Simulation summary

[r2SCAN] sodium cyanate in R3m: calculated VBM–CBM gap = 4.99 eV
[r2SCAN] NaPd₄Zn₈ in I4/mmm: calculated VBM–CBM gap = 0.00 eV
[r2SCAN] ZnAlSbTe in R3m: calculated VBM–CBM gap = 0.00 eV
[DD-r2SCANH with spin-orbit coupling] Hf3GeO8 in I-42m: calculated VBM–CBM gap = 7.23 eV
[r2SCAN] BaTiOF₄ in Pbcm: calculated VBM–CBM gap = 3.93 eV
[r2SCAN] Cs₂MgSn in Cmcm: calculated VBM–CBM gap = 0.54 eV
[HSE06] CaZn₂P₂ in P-3m1: calculated VBM–CBM gap = 1.52 eV
[r2SCAN] paraelectric lead bismuth niobate: calculated VBM–CBM gap = 1.65 eV [lab value: PbBi2Nb2O9 (Cmc21): optical gap = 2.88 eV]
[r2SCAN] Ca₃LaAu₂ in Pmc2₁: calculated VBM–CBM gap = 0.00 eV
[an optimally tuned hybrid] lime (CaO): calculated VBM–CBM gap = 6.37 eV [lab value: band gap = 7.09 eV (rock-salt)]
[r2SCAN] α-bismuth arsenate: calculated VBM–CBM gap = 3.95 eV
[HSE06] Zn₃Se₂S in Cc: calculated VBM–CBM gap = 2.68 eV